Pt$_{2}$VO$_{7}$ (Cc, No. 9), no spin by r2SCAN+rVV10 -> density 8.81 g/cm³, cohesive energy E$_{c}$ 4.93 eV/atom, DOS at E$_{F}$ 0.525 per eV per atom
NiPt (Pmma, No. 51), no spin by r²SCAN -> density 16.27 g/cm³, cohesive energy E$_{c}$ 5.19 eV/atom, DOS at E$_{F}$ 1.429 per eV per atom